First-principles data

We ran DFT-PBEsol on the (21-32) surface plane of Ho5Tl4 in P6_3/mcm and found that its surface energy is 1.15 J/m2. When the (131) surface plane of SrBiO2(NO3) in Cmcm is calculated with DFT-r2SCAN, the surface energy is 0.45 J/m2. We ran DFT-r2SCAN on the (110) surface plane of CaAu5 in F-43m and found that its surface energy is 0.85 J/m2. When the (11-22) surface plane of ErCu3Se3 in P-31m is calculated with DFT-r2SCAN, the surface energy is 0.44 J/m2.